At the B3LYP-D4/C-PCM level, the second TS of Si-N bond scission by H3PO4 in aqueous solution (SiF3-NHSiH3 cluster model of silicon nitride) (3 further explicit waters, etchant at 1 mol/L, associative path; at this point: H transfer) shows a Si-N distance (bond to the leaving group) of 1.786 Å and a magnitude of the imaginary frequency of 752 cm-1. At the B3LYP-D4/C-PCM level, the second transition state in the aqueous cleavage of the Si-N bond of SiCl(OH)2-NHSiH3 (a cluster model of nitride with leftover Cl) by H3PO4 (3 further explicit waters, etchant at 1 mol/L, associative path; at this point: 2 H transfers) shows a Si-N distance (bond to the leaving group) of 1.776 Å and a magnitude of the imaginary frequency of 789 cm-1. At the B3LYP-D4/C-PCM level, the intermediate in the aqueous cleavage of the Si-N bond of Si(NH2)3-NHSiF3 (a cluster model of silicon nitride) by OH⁻ (3 further explicit waters, etchant at 1 mol/L, associative path; at this point: adduct) shows a Si-N distance (bond to the leaving group) of 1.917 Å, a Si-O distance (new bond) of 1.816 Å and an angle between the new bond and the bond to the leaving group of 178 degrees. According to B3LYP-D4/C-PCM, the third intermediate in the aqueous cleavage of the Si-N bond of Si(NH2)2(OH)-N(SiH3)2 (a cluster model of silicon nitride) by HF2⁻ (3 further explicit waters, etchant at 1 mol/L, associative path; at this point: adduct) has a Si-N distance (bond to the leaving group) of 2.035 Å, a Si-F distance (new bond) of 1.664 Å and an angle between the new bond and the bond to the leaving group of 86 degrees. According to B3LYP-D4/C-PCM, the third intermediate in the aqueous cleavage of the Si-N bond of SiF3-NHSiH3 (a cluster model of silicon nitride) by water (3 further explicit waters, in pure water, associative path; at this point: adduct) has a Si-N distance (bond to the leaving group) of 1.977 Å, a Si-O distance (new bond) of 1.636 Å and an angle between the new bond and the bond to the leaving group of 87 degrees. According to B3LYP-D4/C-PCM, the first intermediate in the aqueous cleavage of the Si-N bond of Si(OPO(OH)2)(OH)2-NHSiH3 (a cluster model of nitride in phosphoric acid) by acid hydrolysis with H3O⁺ (3 further explicit waters, etchant at 1 mol/L, associative path; at this point: adduct) has a Si-N distance (bond to the leaving group) of 1.920 Å. According to B3LYP-D4/C-PCM, the third transition state in the aqueous cleavage of the Si-N bond of Si(OPO(OH)2)(OH)2-NHSiH3 (a cluster model of nitride in phosphoric acid) by water (helped by H3PO4) (3 further explicit waters, etchant at 1 mol/L, associative path; at this point: Si-N breaks) has a Si-N distance (bond to the leaving group) of 2.557 Å and a magnitude of the imaginary frequency of 149 cm-1. According to B3LYP-D4/C-PCM, aqueous Si(NH2)2-NH in the ring Si(NH2)2NH(SiH2NH)2 (before any attack on the bond shown by the dash) has a Si-N distance (bond to the leaving group) of 1.729 Å. According to B3LYP-D4/C-PCM, the third transition state in the aqueous cleavage of the Si-N bond of SiF3-NHSiH3 (a cluster model of silicon nitride) by water (3 further explicit waters, in pure water, associative path; at this point: H transfer) has a Si-N distance (bond to the leaving group) of 1.794 Å and a magnitude of the imaginary frequency of 911 cm-1. At the B3LYP-D4/C-PCM level, the third intermediate in the aqueous cleavage of the Si-N bond of SiF3-NHSiH3 (a cluster model of silicon nitride) by HF with H3PO4 (3 further explicit waters, etchant at 1 mol/L, its parts already together, associative path; at this point: adduct) shows a Si-N distance (bond to the leaving group) of 1.945 Å, a Si-O distance (new bond) of 1.842 Å and an angle between the new bond and the bond to the leaving group of 88 degrees. According to B3LYP-D4/C-PCM, the third intermediate in the aqueous cleavage of the Si-N bond of SiH2(NH2)-NHSiH3 (a cluster model of hydrogen-rich nitride or polysilazane) by F⁻ (3 further explicit waters, etchant at 1 mol/L, associative path; at this point: adduct) has a Si-N distance (bond to the leaving group) of 1.864 Å. According to B3LYP-D4/C-PCM, the first transition state in the aqueous cleavage of the Si-N bond of Si(NH2)2(OH)-NHSiH3 (a cluster model of silicon nitride) by HF with H3PO4 (3 further explicit waters, etchant at 1 mol/L, its parts already together, associative path; at this point: Si-F forms) (remark: the vibrations don't confirm a saddle) has a Si-N distance (bond to the leaving group) of 1.676 Å, a magnitude of the imaginary frequency of 29 cm-1, a Si-F distance (forming bond) of 3.014 Å and an angle between the forming bond and the bond to the leaving group of 75 degrees. According to ωB97X-D3(BJ), the gas-phase reaction SiCl(CH3)3 + SiH3N(CH3)2 → SiCl(CH3)2(N(CH3)2) + SiH3CH3 has a Si-N distance (new bond in the first product) of 1.71 Å, a Si-N Mayer bond order (new bond in the first product) of 1.16, a Hirshfeld charge on the Si in the first product of 0.40 e, a Si-C distance (new bond in the second product) of 1.87 Å, a Si-C Mayer bond order (new bond in the second product) of 1.10 and a Hirshfeld charge on the Si in the second product of 0.31 e. At the B3LYP-D4/C-PCM level, the third transition state in the aqueous cleavage of the Si-N bond of Si(NH2)3-NHSi(CH3)3 (a cluster model of SiCN) by water (3 further explicit waters, in pure water, associative path; at this point: H transfer) shows a Si-N distance (bond to the leaving group) of 2.010 Å and a magnitude of the imaginary frequency of 687 cm-1. At the B3LYP-D4/C-PCM level, the fifth transition state in the aqueous cleavage of the Si-N bond of Si(NH2)3-N(CH3)2 (a cluster model of SiCN) by water (helped by H3PO4) (3 further explicit waters, etchant at 1 mol/L, associative path; at this point: H transfer) shows a Si-N distance (bond to the leaving group) of 1.990 Å and a magnitude of the imaginary frequency of 918 cm-1. According to ωB97X-D3(BJ), the transition state of the gas-phase reaction Si(CH3)3(NHSi(CH3)3) + Si(OH)(OSiH3)3 → Si(OH)(CH3)3 + Si(CH3)3(NHSi(OSiH3)3) (singlet path; second reactant: a molecular model of a lone silanol; surface modeled: silica) has a Si-N distance (breaking bond) of 2.05 Å, a Si-N Mayer bond order (breaking bond) of 0.59, a Si-O distance (breaking bond) of 1.91 Å, a Si-O Mayer bond order (breaking bond) of 0.66, a Si-O distance (forming bond) of 1.89 Å and a Si-O Mayer bond order (forming bond) of 0.68.